Simulation summary

r2SCAN run on rhombohedral Al₄C₃, Se_C defect (5-fold site), 1 in 27 finished: substitutional energy = 3.36 eV